Computed values

According to DFT-LDA, the rhombohedral Al₅PAs₃Sb (11-20) surface (space group R3m) (6.1 Å slab) has an electron affinity of 5.1 eV.
At the GGA-PBE level, a (001) film of PbS (about 15 Å thick) shows an electron affinity of 3.4 eV.
At the PBE+D3 level, the tetragonal AlNO₄ (100) surface (space group I-4) (9.2 Å slab) shows an electron affinity of 4.6 eV.
At the GGA-PBEsol level, the (001) surface of alpha-cristobalite SiO2 (space group P41212) (5.3 Å film) shows an electron affinity of 4.4 eV. Experiment gives SiO2 (amorphous) an electron affinity of 0.9 eV (298 K).
According to PW91, the orthorhombic Nb₃N₅ (001) surface (space group Cmcm) (15.5 Å slab) has an electron affinity of 3.7 eV.
At the GGA-PBEsol level, the tetragonal SiS₂ (110) surface (9.5 Å slab) shows an electron affinity of 4.3 eV.
At the PBEsol+D3(BJ) level, a sheet of gray As (space group R-3m) (1 layer) shows an electron affinity of 3.8 eV.
According to GGA-PBE, the cuprite-type Ag₂O (111) surface (11.1 Å slab) has an electron affinity of 4.7 eV.
At the revPBE+D3(BJ) level, the (11-20) surface of LiCuS (space group P63/mmc) (9.7 Å film) shows an electron affinity of 3.1 eV.
According to r²SCAN, the zincblende AlAs (110) surface (8.1 Å slab) has an electron affinity of 4.2 eV. In the lab, AlAs (zincblende, F-43m) shows an electron affinity of 3.51 eV (298 K).
According to r²SCAN, a nanosheet of hexagonal InS (space group P6₃/mmc) (layer count 2) has an electron affinity of 4.5 eV.
According to HSE06@PBE, the (11-20) surface of B2NP (space group P3m1) (4.3 Å film) has an electron affinity of 4.9 eV.
According to GGA-PBEsol, the (010) surface of M'-YTaO4 (space group P2/c) (16.3 Å film) has an electron affinity of 3.5 eV.
At the DFT-LDA level, a nanosheet of GaSe shows an electron affinity of 4.0 eV.
According to GGA-PBE, the (10-10) surface of In2GaAl3N6 (space group P31m) (4.9 Å film) has an electron affinity of 4.2 eV.
At the HSE06@PBE level, a nanosheet of monoclinic Sb₄S₃Se₃ (space group P2/m) (layer count 2) shows an electron affinity of 4.8 eV.